Simulation summary

According to r2SCAN, O4 Ti1 V1 [Aem2] (remark: without LO-TO splitting) has a top zone-centre optical mode of 927 1/cm.
At the r2SCAN+rVV10, from the optical spectrum level, Pr4BiPdSe3 [Amm2] shows a ħω_p (Drude) of 3.18 eV.
At the Boltzmann equation in r2SCAN level, beryllium orthosilicate (Be$_{2}$SiO$_{4}$) [I$\bar{4}$] (temperature: 300) shows an average κ$_{L}$ at room temperature (BTE, r2SCAN) of 83.19 W/(m·K), a lowest directional κ$_{L}$ at room temperature (r2SCAN, phonon BTE) of 78.00 W/(m·K), a ratio of maximum to minimum directional lattice thermal conductivity at room temperature from the Boltzmann transport equation with the r2SCAN functional of 1.10, a mean fractional phonon linewidth at room temperature from r²SCAN Boltzmann transport calculations of 0.33 % and a fraction of the phonon thermal conductivity carried by interband tunneling at room temperature (r2SCAN BTE) of 0.13 %.
At the HSE06 level, In2TaNbO6 [R3] shows a calculated minimum direct energy gap of 2.63 eV, a calculated band gap with SOC of 2.18 eV, a D$_{calc}$ of 5.25 g/cm^3 and an E$_{compound}$ − E$_{competing}$ phases of 61 meV/atom.
At the r2SCAN level, Al3 Co2 Pt1(01$\bar{1}$2) surface [P$\bar{3}$m1] shows a surface formation energy of 1.91 J m-2.
According to r2SCAN+rVV10, Cr1 Mo7 Te16 [P$\bar{6}$m2] has an incompressibility of 37 GPa.
According to r2SCAN+rVV10, F6 H1 N1 [R3m] has a total magnetic moment per atom of 0.00 μ_B/atom.
At the HSE06 with independent particles, at long wavelengths level, F6 In2 Li1 Mo1 [Fm$\bar{3}$m] (wavelength: 193) shows a long-wavelength refractive index (HSE06-IPA) of 1.87 and a static birefringence Δn (HSE06, IPA) of 0.000.
According to r2SCAN, Mg9 Na7 Sr8 [P$\bar{3}$m1] has a calculated band gap of 0.00 eV.
According to r2SCAN+rVV10, Cs1 Fe1 S3 Y1 [Cmcm] has a D$_{calc}$ of 3.88 g/cm^3, an E$_{compound}$ − E$_{competing}$ phases of 30 meV/atom and a cohesion energy of 4.84 eV atom⁻¹.
According to r2SCAN+rVV10, Ca2 Mg1 Te3 [P2/m] has a total magnetic moment per atom of 0.00 μ_B/atom.
At the anisotropic Eliashberg theory in r2SCAN level, Ba7O6 [P-3m1] (spin-orbit: if heavy) shows an anisotropic Eliashberg T$_{c}$ (r2SCAN, with any spin-orbit correction) of 0.0 K.
At the r2SCAN level, As2 Ba1 Ce1 [Fd$\bar{3}$m] shows a formation energy from the elements of -1.49 eV atom⁻¹.
According to r2SCAN's bands fitted to HSE06's (with spin-orbit coupling), Hf1 Mo1 S2 Te2 [P$\bar{3}$m1] (temperature: 300, bands: hse06, doping: 20) has a signed HSE06+SOC energy gap of the underlying bands (negative = overlap) of 0.05 eV.
At the r2SCAN level, MoBO3 [R-3c] shows a shear modulus μ of 77 GPa and an elastic modulus (E) of 205 GPa.
At the linear response in r2SCAN level, N5 Sc2 Y1 Zr2 [R$\bar{3}$m] (spin-orbit: if heavy) shows an electron-phonon coupling strength of 0.50.